Computed values

Crystal	Case	Theory	Remark	Electronic energy of the singlet relative to the triplet [eV]
gaseous W(C6H6)	name: (benzene)tungsten	ωB97M-V//ωB97X-D3(BJ)	the singlet is spin-contaminated, so the true gap may differ much; a ground state's spin is unsure	0.08
gaseous NiS	name: nickel monosulfide	r2SCAN-D4//ωB97X-D3(BJ)	the singlet is spin-contaminated, so the true gap is probably about twice this	0.42
gaseous TiHF	name: fluorohydridotitanium	B2GP-PLYP-D3(BJ)//ωB97X-D3(BJ)	the singlet is spin-contaminated, so the true gap is probably about twice this	0.42
gaseous WFCl	name: chlorofluorotungsten	PBE0-D3(BJ)//ωB97X-D3(BJ)	the singlet is spin-contaminated, so the true gap is probably about twice this; a ground state's spin is unsure	0.24
gaseous Ta(NH2)2⁺	triplet, cation of: diamidotantalum	ωB97M-V//ωB97X-D3(BJ)	the singlet is spin-contaminated, so the true gap may differ much; a ground state's spin is unsure	0.00
gaseous CoCl(CO)2	name: dicarbonylchlorocobalt	ωB97M-V//ωB97X-D3(BJ)	the singlet is spin-contaminated, so the true gap is probably about twice this	0.55
gaseous RhF2⁻	triplet, anion of: rhodium difluoride	r2SCAN-D4//ωB97X-D3(BJ)	the singlet is spin-contaminated, so the true gap is probably about twice this	0.47
gaseous ZrCpH	name: (cyclopentadienyl)hydridozirconium	PBE0-D3(BJ)//ωB97X-D3(BJ)	the singlet is spin-contaminated, so the true gap is probably about twice this	0.15
gaseous PdH2	name: palladium dihydride	r2SCAN-D4//ωB97X-D3(BJ)	the singlet is spin-contaminated, so the true gap may differ much; a species has a lower, rearranged form	0.55
gaseous TiBr3⁻	triplet, anion of: titanium tribromide	B2GP-PLYP-D3(BJ)//ωB97X-D3(BJ)	the singlet is spin-contaminated, so the true gap is probably about twice this	0.35
gaseous RhFCl⁺	triplet, cation of: chlorofluororhodium	r2SCAN-D4//ωB97X-D3(BJ)	the singlet is spin-contaminated, so the true gap is probably about twice this; a ground state's spin is unsure	0.16
gaseous MoCl4(NCMe)2	name: bis(acetonitrile)tetrachloromolybdenum	PBE0-D3(BJ)//ωB97X-D3(BJ)	the singlet is spin-contaminated, so the true gap is probably about twice this	0.31
gaseous WCl4Br⁻	triplet, anion of: bromotetrachlorotungsten	B2GP-PLYP-D3(BJ)//ωB97X-D3(BJ)	the singlet is spin-contaminated, so the true gap is probably about twice this	0.34
gaseous ZrMe2	name: dimethylzirconium	r2SCAN-D4//ωB97X-D3(BJ)	the singlet is spin-contaminated, so the true gap may differ much; a ground state's spin is unsure	0.08
gaseous SeO	name: selenium monoxide	ωB97M-V//ωB97X-D3(BJ)	the singlet is spin-contaminated, so the true gap is probably about twice this	0.32
gaseous ScBr	name: scandium monobromide	PBE0-D3(BJ)//ωB97X-D3(BJ)	the singlet is spin-contaminated, so the true gap may differ much; a ground state's spin is unsure	0.10
gaseous RuCl(CO)⁻	triplet, anion of: carbonylchlororuthenium	ωB97M-V//ωB97X-D3(BJ)	the singlet is spin-contaminated, so the true gap is probably about twice this	0.31
gaseous SH⁺	triplet, cation of: sulfanyl radical	r2SCAN-D4//ωB97X-D3(BJ)	the singlet is spin-contaminated, so the true gap is probably about twice this	0.41
gaseous MoCp2	name: bis(cyclopentadienyl)molybdenum	PBE0-D3(BJ)//ωB97X-D3(BJ)	the singlet is spin-contaminated, so the true gap is probably about twice this	0.23
gaseous IrS3⁻	triplet, anion of: iridium trisulfide	r2SCAN-D4//ωB97X-D3(BJ)	the singlet is spin-contaminated, so the true gap is probably about twice this	0.23
gaseous Si(OSiH3)⁻	triplet, anion of: (siloxo)silicon	B2GP-PLYP-D3(BJ)//ωB97X-D3(BJ)	the singlet is spin-contaminated, so the true gap is probably about twice this	0.21
gaseous HfH⁻	triplet, anion of: hafnium monohydride	B2GP-PLYP-D3(BJ)//ωB97X-D3(BJ)	the singlet is spin-contaminated, so the true gap is probably about twice this	0.11
gaseous MoO2Br⁻	triplet, anion of: bromodioxomolybdenum	B2GP-PLYP-D3(BJ)//ωB97X-D3(BJ)	the singlet is spin-contaminated, so the true gap may differ much; a ground state's spin is unsure	0.10
gaseous Zr(OMe)⁻	triplet, anion of: methoxozirconium	B2GP-PLYP-D3(BJ)//ωB97X-D3(BJ)	the singlet is spin-contaminated, so the true gap is probably about twice this; spin-contaminated	0.22
gaseous ZrH2	name: zirconium dihydride	r2SCAN-D4//ωB97X-D3(BJ)	the singlet is spin-contaminated, so the true gap is probably about twice this	0.15
gaseous NiBr(NH2)	name: amidobromonickel	PBE0-D3(BJ)//ωB97X-D3(BJ)	the singlet is spin-contaminated, so the true gap is probably about twice this	0.49
gaseous MnO2Cl	name: chlorodioxomanganese	PBE0-D3(BJ)//ωB97X-D3(BJ)	the singlet is spin-contaminated, so the true gap is probably about twice this; a ground state's spin is unsure	0.35
gaseous NO⁻	triplet, anion of: nitric oxide	PBE0-D3(BJ)//ωB97X-D3(BJ)	the singlet is spin-contaminated, so the true gap is probably about twice this	0.35
gaseous TaHCl⁻	triplet, anion of: chlorohydridotantalum	r2SCAN-D4//ωB97X-D3(BJ)	the singlet is spin-contaminated, so the true gap is probably about twice this; a ground state's spin is unsure	-0.01
gaseous ReO2⁺	triplet, cation of: rhenium dioxide	r2SCAN-D4//ωB97X-D3(BJ)	the singlet is spin-contaminated, so the true gap may differ much; a ground state's spin is unsure	0.08
gaseous TaClBr2	name: dibromochlorotantalum	B2GP-PLYP-D3(BJ)//ωB97X-D3(BJ)	the singlet is spin-contaminated, so the true gap may differ much; a ground state's spin is unsure	0.02
gaseous ReO(OH)	name: hydroxooxorhenium	r2SCAN-D4//ωB97X-D3(BJ)	the singlet is spin-contaminated, so the true gap is probably about twice this	0.17